Calculated properties

Q: What does r²SCAN + Landauer transport give for S at the Σ3 (111)[1-10] symmetric tilt grain boundary in bcc W (interstitial, 2.87 solute atoms per nm²) (remark: this method missed its lab check on pure metals' clean boundaries; the functionals differ widely on the added resistance; may not be converged)?
A: The ΔRA relative to the clean boundary is -0.14 fΩ m², the area-normalized resistance is 1.33 fΩ m², the average electron reflection coefficient is 52.9 % and the Landauer conductance per unit area is 0.3977 ×10¹⁵ S/m².